DFT results

Task: estimate the r2SCAN+rVV10 result for the reaction O-SiMe2(NMe2)* + H2O → O-SiMe2(OH)* + HNMe2 (co-reactant's ligand exchange; following O-H* + SiMe2(NMe2)2 → O-SiMe2(NMe2)* + HNMe2; the grafted Si is bonded to one O of the surface) on OH-terminated α-cristobalite SiO2(101), 4.9 single SiOH/nm² (lateral cell area of 1.63 nm²).
Answer: d(Si-O) of the new bond, product 1.69 Å and d(H-O) of the new bond, product 0.97 Å

Q: What does RPBE//rev-vdW-DF2 give for the reaction Ru(Me-amd)(CO)* → Ru(CO)* + Me-amd* on Ru/Si-terminated CsCl-type RuSi(110) (Me-amd: N,N'-dimethylacetamidinate) (remark: this method puts whole depositions too far uphill)?
A: The reaction energy with each species adsorbed separately is 0.41 eV.

Q: What does PBEsol (partly with r2SCAN force constants) + T-matrix and Boltzmann transport give for a Si-for-Hf substitution (Si_Hf) in monoclinic hafnium(IV) oxide (charge -2, defect conc. 1E20 cm-3, w/o free-carrier scattering) (remark: the same calculation in r2SCAN missed its lab check on dopants that give free carriers; the defect's scattering is probably a little low; the host's anharmonic force constants fit less well than usual)?
A: The ⟨τ_ph-def⁻¹⟩ at 1.5 THz is 5.0 ns⁻¹, the ⟨τ_ph-def⁻¹⟩ at 2 THz is 17 ns⁻¹, the ⟨τ_ph-def⁻¹⟩ at 3 THz is 48 ns⁻¹, the ⟨τ_ph-def⁻¹⟩ at 4 THz is 73 ns⁻¹, the ⟨τ_ph-def⁻¹⟩ at 6 THz is 91 ns⁻¹ and the ⟨τ_ph-def⁻¹⟩ at 8 THz is 110 ns⁻¹.

Task: estimate the PBEsol ΔSCF on r2SCAN+rVV10 geometries result for a Si atom (bonded to 2 C and 2 Cl) of intact adsorbed SiMe2Cl2 on (0001) face of ruthenium with 25% of its hcp hollows filled by oxygen in a 2×2 superstructure (surface coverage 0.99 nm⁻²) (remark: its lab check passed, but had no case like this; at best metastable, as a reacted form is lower).
Answer: Si 2p3/2 BE (vs. E_F, one-point calibration to experiment) 101.78 eV